crystal & space group & system & theory & remark & result \\
\hline
amorphous gallium-zinc oxide (5:1 Ga:Zn) & - & Ga atom (bonded to 4 O; 3.95 Å from the defect) at an O vacancy (charge 0; the missing O was bonded to 3 Ga; nearest metals Ga at 1.4 Å, Ga at 1.6 Å, Ga at 2.0 Å, Ga at 2.8 Å and Zn at 3.1 Å) & HSE06 on r2SCAN geometries & such values missed their lab check; a learned potential made the glass & ⁷¹Ga quadrupolar coupling constant C_Q 13.2 MHz \\
2×1-reconstructed Si(100) surface with each dimer atom capped by a single hydrogen atom & - & reaction Si-H* + Zr(NEtMe)4 → Si-Zr(NEtMe)3* + HNEtMe (ligand exchange on a hydrogen-ended surface), computational cell spanning 1.18 nm^2 & RPBE//r2SCAN+rVV10 & not checked against measurements; crowded by its periodic images; the saddle covers only part of the step & forward barrier from the adsorbed state 0.51 eV; ΔE‡ relative to separated reactants 1.22 eV; reverse activation energy relative to the adsorbed products -0.33 eV \\
the reaction Ir(EtCp)(chd)* → Ir(cyclo[C(CHCH3)CHCHCHCH])(chd)* + H* on Ir(211) precovered with 7.7 CO per nm² & - & 1.82 nm² cell, chd: 1,3-cyclohexadiene & harmonic transition-state theory on RPBE//rev-vdW-DF2 & an adsorbate's ring lies on the surface, and has nearly left its metal; the barrier may be far too high, as the path may not begin at the reactant's lowest pose; may be too fast, as any rise to the separated fragments isn't counted; the reactant is unbound in this method, so this means little & log10 kf(200 °C) in s⁻¹ -10.0; log10 kf(300 °C) in s⁻¹ -6.1; log10 kf(400 °C) in s⁻¹ -3.3 \\
zinc-blende AlAs & - & v(Al)–Si(Al) pair, lowest formation energy configuration for each q & HSE06 hybrid DFT & the spin is unsure; not checked against measurements & formation energy relative to the unstrained crystal at -1.5% hydrostatic volume strain, defect charge 0 -101 meV; formation energy relative to the unstrained crystal at +1.5% hydrostatic volume strain, defect charge 0 78 meV; formation energy shift for q = 0 under -2% in-plane biaxial strain on (001), energetically preferred orientation -257 meV; formation energy shift for q = 0 under +2% in-plane biaxial strain on (001), energetically preferred orientation 10 meV; E_form(ε = -1%) − E_form(ε = 0), uniaxial σ ∥ [110], q = 0, lowest-energy orientation -57 meV; E_form(ε = +1%) − E_form(ε = 0), uniaxial σ ∥ [110], q = 0, lowest-energy orientation -19 meV \\
chlorinated monoclinic HfO₂(1̄11) bearing 2.3 terminal Cl/nm² and 6.9 μ-Cl/nm² & - & one impact of a neutral 25 eV Ar atom, incidence angle 0° from the normal, aiming point displaced 0.1 Å from the centre of the widest gap between the outermost atoms, closest approach of the incident line 0.14 Å to O 0.6 Å down and 1.89 Å to Hf 0.1 Å down from the top, substrate temperature 0 K & r2SCAN molecular dynamics & one trajectory, not a mean & maximum depth d_max of Ar below the topmost host atom (negative above it) -0.28 Å; minimum projectile–Cl separation during the impact 2.29 Å; minimum projectile–Hf separation during the impact 2.00 Å; minimum projectile–O separation during the impact 1.74 Å \\
CuAu-I ordered In₀.₅Ga₀.₅As & P4̄m2, No. 115 & v(Ga)–S(As) pair, ordered phase of the alloy, minimum-energy defect configuration at each q & r2SCAN meta-GGA & not checked against measurements & relaxation volume in charge state -2 with the Fermi level at the valence band maximum -15.9 Å3; charge-state -2 relaxation volume, Fermi level pinned to the conduction band edge -46.7 Å3; formation energy shift per percent of tensile biaxial (001) strain, q = -2, at EF = EV 95 meV/%; strain coefficient of the formation energy (tension positive) for uniaxial loading along [100] of the tetragonal cell with free lateral relaxation, most negative or least positive over orientations, charge -2, Fermi level at EV 34 meV/%; max. dE_f/dε over orientations (uniaxial stress ∥ [100], tetragonal cell, tensile ε > 0, q = -2, EF = E_VBM) 60 meV/% \\
Cl/Al(110) at a coverage of 6.7 atoms/nm² & - & recoil ejection of Cl from the surface, one trajectory with 4.793 eV imparted along the outward normal to the topmost atom, Cl, held to the surface by 1 Cl-Al bond, 0.90 nm² surface cell at 0 K & r2SCAN molecular dynamics & - & highest force resisting the escape of Cl from the surface 2.13 eV/Å; outward normal displacement of Cl at peak force 0.51 Å; zenith angle of the direction of travel as the ejected Cl clears the surface 0 deg; in-plane kinetic energy of Cl on leaving the surface 0.00 eV; kinetic energy of the substrate when Cl clears the surface 0.10 eV; greatest atomic displacement in the substrate at the instant the recoiling Cl escapes 0.91 Å \\
rutile (TiO₂) & - & F(O)–Al(Ti) pair, charge 0, atom: F with 1 Al at 1.91 Å, 2 Ti at 2.16 to 2.18 Å and 1 O at 2.47 Å, part of the defect & PBEsol ΔSCF on r2SCAN geometries & such values missed their lab check, which had only other elements & F 1s core-level shift with respect to F_O in the +1 charge state 0.28 eV \\
amorphous indium-gallium oxide (3:1 In:Ga) & - & In atom (with a share of the trapped electrons; neighbours O at 2.10, 2.13, 2.17 and 2.20 Å; nearest metal Ga at 3.12 Å; 1.85 Å from the defect) at an O vacancy (charge 0; the missing O was bonded to 4 In; nearest metals In at 1.8 Å, In at 2.0 Å, In at 2.4 Å, In at 2.6 Å and In at 3.3 Å) & LAK on r2SCAN geometries & such values missed their lab check, which had only other elements; a learned potential made the glass; it may ionize in a larger cell; the sign means little, as η is near 1 & quadrupole coupling constant C_Q of ¹¹⁵In 251 MHz; asymmetry parameter η of the electric field gradient tensor 0.76 \\
silanol-terminated SiO₂ (α-cristobalite, (101) face) with 4.9 single ≡Si–OH sites per nm² & - & surface O atom (bonded to H and Si, and to Mg of the adsorbate; level with the adsorbate-free surface's top heavy atom) beside the adsorbed product of the step O-Mg(EtCp)* + O3 → O-Mg(EtCpO3)* (earlier: Mg(EtCp)2 binds at O-H and loses EtCp as EtCpH), areal coverage of 0.61 per square nanometer & r2SCAN+rVV10 & the product may have lower forms & bonded O–H distance 0.96 Å; bonded O–Si distance 1.67 Å; d(O–Mg_ads) 2.11 Å \\
adsorbate-free Au (111) facet & - & C atom (in C2H6N; bonded to 3 H and N; one of 2 alike) of the adsorbed product of the step SiMe3(NMe2) → SiMe3* + NMe2*, areal coverage of 0.86 per square nanometer & PBEsol ΔSCF on r2SCAN+rVV10 geometries & its lab check passed, but had no case like this; the real surface's full reconstruction is left out; the product may have lower forms & binding energy of the C 1s photoemission line (zero at the Fermi level, calibrated using one measured line) 284.67 eV \\
CdTe & F4̄3m, No. 216 & under (111)[1̄1̄2] shear, all other stress components relaxed & r2SCAN meta-GGA & - & shear-induced dilatation at 1.4% shear strain 0.0 %; shear-induced dilatation at 3.5% shear strain 0.0 %; shear-induced dilatation at 7% shear strain -0.2 %; shear-induced dilatation at 10.5% shear strain -0.3 %; shear-induced dilatation at 14% shear strain -0.6 %; shear-induced dilatation at 17.5% shear strain -0.9 % \\
Cl loss from Si₂Cl₆* to give SiCl₂SiCl₃* and Cl* on the Si-terminated (110) facet of Mo₃Si already carrying 14.8 F adatoms per nm² & - & periodic surface cell of 1.35 square nanometres & harmonic transition-state theory on rev-vdW-DF2 & this method missed its lab check on clean surfaces' barriers; the layer has a lower arrangement that the search missed; the surface itself rearranges; counts from the reactant's rearranged layer; the top may be too high, as its layer is in a higher form than the reactant's; may include a further rebuilding of the surface; a lower path may have been missed; may be too fast, as any rise to the separated fragments isn't counted & decadic logarithm of the reactive sticking coefficient at 300 °C in the absence of blocking by the layer -23.4 \\
monoclinic Ga₂O₃ & - & Fe(Ga)–Be(Ga) pair, charge -1, spin 5/2, on the Ga site with 4 O at a mean 1.84 Å and the Ga site with 6 O at a mean 2.00 Å, about C1 symmetry, nucleus: O with 2 Ga at 1.83 Å and 1 Fe at 1.97 Å, 1.97 Å from the atom with the most spin & DD-PBE0 on HSE06 geometries & - & ¹⁷O A_iso -15.9 MHz; ¹⁷O anisotropic HFCC A_aniso (A∥ = A_iso + 2A_aniso) -2.09 MHz; ¹⁷O quadrupole coupling constant 5.99 MHz; Voronoi atomic spin population ρ 0.100 electrons \\
reaction Ru(PhEt)(chd)* → Ru(cyclo[C(CH2CH2)CHCHCHCHCH])(chd)* + H* on Ru(10-15) precovered with 5.9 O per nm² & - & 1.69 nm² cell, PhEt: ethylbenzene, chd: 1,3-cyclohexadiene & rev-vdW-DF2 & this method missed its lab check on clean surfaces' barriers; the layer rearranges into a higher form than its reference, and a lower one may exist; the search may have missed a lower arrangement of the layer & Ea,app (from the gas-phase reactant) -2.66 eV \\
ordered Hf₀.₅Zr₀.₅O₂ & Pc, No. 7 & W(Hf)–Si(Hf) pair, polar orthorhombic phase, Hf and Zr in alternate (001) planes, charge 0, spin 1, about C1 symmetry, nucleus: Zr with 7 O at 2.11 to 2.30 Å, 3.36 Å from the atom with the most spin & DD-PBE0 on HSE06 geometries & not checked against measurements & quadrupole interaction constant eQV_zz/h for zirconium-91 -40.9 MHz \\
tetragonal BaTiO₃ & P4mm, No. 99 & point defect Si(O), site 1b, first coordination shell 2 × Ti, average site–Ti distance 2.05 Å & r2SCAN with HSE06 band edges & the perfect host is probably unstable at 0 K; a charge may not be stable; an unsure finite-size correction; the host's gap is unsure & charge-state transition level (+6/+4) referenced to the VBM 2.78 eV; charge-state transition level (+6/+4) under the CBM 0.52 eV \\
As-doped ZnTe (F-43m, 6.25% of Te sites substituted, 1.1×10²¹ cm⁻³) & - & periodically repeated neutral impurity, at the pure host's r2SCAN+rVV10 lattice constants, SOC not included & TASK on r2SCAN geometries & the same calculation in HSE06 missed its lab check & theoretical Eg(doped) − Eg(undoped), taken between host-like band edges -0.091 eV \\
HfC & Fm3̄m, No. 225 & point defect Rh(C) & RPBE on r2SCAN geometries & not checked against measurements & heat of solution of rhodium (references: bulk Rh, diamond-phase carbon) 4.67 eV \\
the product complex of the gas-phase ligand exchange Pt(CH3)F5 + Al(CH3)3 → Pt(CH3)2F4 + Al(CH3)2F & - & triplet & PW6B95-D3(BJ)//ωB97X-D3(BJ) & not checked against measurements; a species has a lower, rearranged form; strong spin-orbit coupling is left out; a species is a high-lying triplet, not what would really form & relative enthalpy ΔH at 298 K (isolated reactants taken as zero) -623.3 kJ/mol \\
amorphous InGaZnO₄ surface model (OH coverage = 6.9 nm⁻²) & - & band of the bend of OH bonded to two Zn (the lower in wavenumber of 2 such; one mode per cell) at the reacting site after the step O-H* + O-AlMe2* → (O)2AlMe* + CH4 (earlier: AlMe3 monomer binds at O-H and loses Me as CH4), slab model with a cell area of 1.2 nm² & r2SCAN+rVV10 & one small patch, and a learned potential made the glass; noisy force constants; the product may have lower forms & contribution of the assigned motion to the band 69 % \\
amorphous InGaZnO_x (In/Ga/Zn molar ratio 5/1/3) & - & In atom (bonded to 5 O; to 6 O without the defect; 2.46 Å from the defect) at an O vacancy (charge +2; the missing O was bonded to 2 In and 2 Zn; nearest metals In at 2.3 Å, In at 2.5 Å, Zn at 2.5 Å, Zn at 2.7 Å and Zn at 2.8 Å) & r2SCAN meta-GGA & such values missed their lab check, which had only other elements; a learned potential made the glass; includes a lasting rearrangement of the glass & quadrupole coupling constant C_Q of ¹¹⁵In -262 MHz; asymmetry parameter η of the electric field gradient tensor 0.19 \\
TiAl3 & I4/mmm & Ar trapped at a vacancy of Ti & RPBE on rescaled r2SCAN geometries & not checked against measurements; the lowest interstitial has a host atom off its site, which may take a high barrier to reach; in the undisturbed crystal it would dissolve less, bind to vacancies much more strongly and perhaps move faster & log10 of the vacancy-to-host-atom ratio at which half of the argon is trapped at 100 °C -45.6; log10 of the vacancy-to-host-atom ratio at which half of the argon is trapped at 400 °C -25.3; log10 of the vacancy-to-host-atom ratio at which half of the argon is trapped at 800 °C -15.9 \\
reaction Ti(N(CH3)2)2Cl2* → Ti(N(CH3)2)2Cl* + Cl* on Si-terminated C54-TiSi2(111) precovered with 8.8 Si per nm² & - & periodic surface cell of 1.36 square nanometres & rev-vdW-DF2 & DFT didn't follow the whole path & transition-state Ti–Cl bond length for the bond being broken 2.55 Å; magnitude of the TS imaginary frequency with the slab atoms held fixed 20 cm-1; transition-state net Bader charge of the adsorbate -0.11 e; ΔZPE‡ (forward) -0.06 eV \\
diffusion of germanium along the Σ5 (310)[001] symmetrical tilt grain boundary in body-centered cubic molybdenum & - & - & r2SCAN meta-GGA & this method missed its lab check & excess energy of Ge on a substitutional site over the most favorable Ge configuration there 0.00 eV; energy penalty for Ge as an interstitial or interstitialcy relative to its most stable state there 1.06 eV \\
SiO2 on Si(001) & - & Si atom (bonded to 1 H at 1.60 Å and 3 Si at 2.33 to 2.36 Å; bonded to the added H; 2.6 Å into the Si from the interface) at P on Si's site with added H (charge +2; 2.7 Å into the Si from the interface) in a stack & HSE06 hybrid DFT & one small model of the interface & ground-state intrinsic atomic orbital charge q_IAO of Si 0.14 e \\
LiF surface with (100) orientation & - & ligand transfer F* + Sn(CH3)4 → CH3* + SnF(CH3)3, which hands CH3 to a top Li atom (originally bonded to 5 F), in-plane supercell area: 1.18 nm2 & RPBE//r2SCAN+rVV10 & not checked against measurements & adsorption energy of the reactant in the initial state, negative when bound 0.29 eV; ΔEr from isolated reactants to desorbed products 2.47 eV; reaction energy before product desorption, relative to the separated reactants 2.58 eV; desorption energy of the gaseous reaction product -0.11 eV \\
gaseous TiF3(NH3) & - & name: amminetrifluorotitanium & G0W0@ωB97X-D3(BJ)//ωB97X-D3(BJ) & not checked against measurements & negative of the energy of occupied level 1 relative to vacuum, counted from the highest, degenerate levels grouped 7.8 eV; negative of the energy of occupied level 2 relative to vacuum, counted from the highest, degenerate levels grouped 13.3 eV; negative of the energy of occupied level 3 relative to vacuum, counted from the highest, degenerate levels grouped 13.7 eV; negative of the energy of occupied level 4 relative to vacuum, counted from the highest, degenerate levels grouped 14.1 eV; negative of the energy of occupied level 5 relative to vacuum, counted from the highest, degenerate levels grouped 14.4 eV; negative of the energy of occupied level 6 relative to vacuum, counted from the highest, degenerate levels grouped 14.6 eV \\
gaseous Ni(CO)3 & - & name: tricarbonylnickel & binary-encounter-Bethe (BEB) theory on G0W0 levels//ωB97X-D3(BJ) & not checked against measurements & total electron-impact ionization cross section Q_ion(70 eV) 12.5 Å²; total electron-impact ionization cross section Q_ion(100 eV) 13.1 Å²; total electron-impact ionization cross section Q_ion(200 eV) 11.8 Å²; total electron-impact ionization cross section Q_ion(500 eV) 7.89 Å²; total electron-impact ionization cross section Q_ion(1000 eV) 5.07 Å² \\
zinc-blende SiGe & F-43m & Ni on Si's site, an ordered alloy, charge -1, spin 1/2, about Cs symmetry, nucleus: Ge with 1 Ni at 2.29 Å and 3 Si at 2.35 to 2.43 Å, 2.29 Å from the atom with the most spin & HSE06 hybrid DFT & not the lowest state that a search found; not HSE06's ground state & Voronoi atomic spin population ρ -0.053 electrons; s-projected spin magnetization within the atom's PAW sphere -0.006 electrons; PAW-sphere p spin population of the atom -0.039 electrons; d-orbital spin population in the atom's PAW sphere 0.003 electrons \\
GaSb & F4̄3m, No. 216 & P_Sb substitutional defect at a 90° Shockley partial with Sb core, Burgers vector 1/6⟨112⟩, line along ⟨110⟩, glide plane (111), core structure: glide set, with the double-period reconstruction, one defect per 17.3 Å of line & r2SCAN meta-GGA & this method missed its lab check in Si & dislocation binding energy of the defect with charge 0, positive if attractive 0.39 eV \\
three-N-backbonded Ga dangling bond plus SH near the interface between SiO₂ and the polar faces of Al₀.₂₅Ga₀.₇₅N & - & cation-polar (0001) Al₀.₂₅Ga₀.₇₅N/SiO₂ interface #1, site 0.6 Å into Al₀.₂₅Ga₀.₇₅N & HSE06 hybrid DFT & one site in one model; the passivant also bonds to other atoms; the passivant doesn't stay bonded at the defect; the defect moves or rebonds away from this site & total spin magnetization in charge state +2 0.00 Bohr magnetons \\